Simulation summary

ωB97M-V//ωB97X-D3(BJ) predicts that gaseous RhCp(vtms)(CO) (name: carbonyl(cyclopentadienyl)(vinyltrimethylsilane)rhodium) has a C 2p AO contribution to the excess-electron MO (optimized anion) of 39 %, a Rh 4d AO contribution to the excess-electron MO (optimized anion) of 38 %, a C 2s AO contribution to the excess-electron MO (optimized anion) of 10 %, an O 2p AO contribution to the excess-electron MO (optimized anion) of 8 %, a proportion of the added electron's orbital lying outside the occupied shells of the free atoms at the optimized anion geometry of 6 % and a root-mean-square radius of the excess electron's orbital at the optimized anion geometry of 2.2 angstrom.